Crystal, Space group, Theory, Result
TaNi4Cu, F-43m, r2SCAN, avg. Bader charge (Ta) 1.44 e; avg. Bader charge (Ni) -0.35 e; avg. Bader charge (Cu) -0.03 e
Sr4ScMoO8, "P2/m, monoclinic", r2SCAN+U shifted to the HSE06 gap, index of refraction along b at a wavelength of 589 nm 2.14; refractive index na at 589 nm 2.14; refractive index at 589 nm normal to the ab plane 2.18
Ti2NbAs2, P4/mbm, r2SCAN, "resistivity × MFP, worst axis 20.8 ×10⁻¹⁶ Ω m²"
AgAu5Zn6, Cmmm, r2SCAN, unscreened Drude plasma energy 8.75 eV; smallest eigenvalue of the unscreened plasma frequency tensor 8.62 eV; energy of the lowest plasmon mode 11.47 eV; −ε′/ε″ (633 nm) 1.2; opaque-surface solar absorptance α_sol 18 %; VLT (10 nm film) 30 %
CoCrI6, "C2/c, monoclinic", r2SCAN+U+rVV10, magnetization 0.22 T; electron spin polarisation at εF 95 %
Pd8Au2Ge, "C2/m, monoclinic", r2SCAN, per-atom electron population of the occupied Pd(4d) states 9.3; occupied Pd 4d band center relative to the Fermi level -2.41 eV; per-atom electron population of the occupied Au(5d) states 9.7; occupied Au 5d band center relative to the Fermi level -3.91 eV; per-atom electron population of the occupied Ge(4s) states 1.4; occupied Ge 4s band center relative to the Fermi level -9.28 eV
Sr4Zn2In, "R-3m, rhombohedral", r2SCAN, closest Sr–Zn contact distance 3.37 Å; closest Sr–In contact distance 3.43 Å
Y2MgAg4Al3, P-4m2, r2SCAN, 450 nm reflectance 42 %; 550 nm reflectance 46 %; 633 nm reflectance 67 %; 650 nm reflectance 70 %
KNbO(P2O7), P21/c, r2SCAN, bulk modulus 33 GPa
Ru2NbGe, "I4/mmm, tetragonal", r2SCAN, 450 nm reflectance 61 %; 550 nm reflectance 57 %; 633 nm reflectance 53 %; 650 nm reflectance 53 %
KAlS2, "C2/c, monoclinic", HSE06, theoretical VBM–CBM gap 4.59 eV
Fe3Co, P2/m, r2SCAN, interband imaginary permittivity ε″ at 3 eV 15; interband imaginary permittivity ε″ at 5 eV 5.9